Computed values

## film of FeSn(10$\bar{1}$0) [P6/mmm] on TiO$_{2}$(101) [P4$_{2}$/mnm]
r2SCAN+rVV10 with HSE06 band edges results
remark: this method failed a lab check: a barrier's change between two metals on one substrate
electron injection barrier: 0.46 eV
hole injection barrier: 2.92 eV

## Si$_{3}$N$_{4}$(10$\bar{1}$0) [P31c] grown on GaSe(0001) [P6$_{3}$/mmc]
r2SCAN+rVV10 with HSE06 band edges results
valence-band edge of Si$_{3}$N$_{4}$ above that of GaSe: -0.27 eV
conduction-band edge of Si$_{3}$N$_{4}$ above that of GaSe: 4.08 eV

## Pmn21 Ag3AsS4(110) on R-3m ScAlCO(01-12)
r2SCAN+rVV10 results
ideal work of separation (W$_{sep}$): 1.38 J/m^2
shortest interatomic distance across the interface: 1.83 Å
interface dipole barrier: 1.43 eV

## TiGa$_{3}$ on top of ZnO(10$\bar{1}$0)
DFT (r2SCAN) results
interfacial energy: 0.50 J/m^2